With PW6B95-D3(BJ)//ωB97X-D3(BJ), we obtain for the gas-phase oxidative addition Cu(hfac) + SiH2Cl2 → CuH(SiHCl2)(hfac) (hfac: hexafluoroacetylacetonate) (remark: the same calculation in ωB97M-V missed its lab check on transition metals' reaction enthalpies; a species has a lower, rearranged form; a species is a high-lying triplet, not what would really form) a reaction enthalpy at 298 K of 188.5 kJ/mol.

Calculations on a N vacancy neighboring a substitutional As impurity at the N site (V_N–As_N) in gallium nitride (total magnetic moment 0 μB for q = +3 and 1 μB for q = +2, metastable configuration at q = +2) with HISS (remark: one charge is never the lowest (negative U); such values missed their lab check) yield an emission width at 0 K (electron capture at charge +3) of 0.40 eV.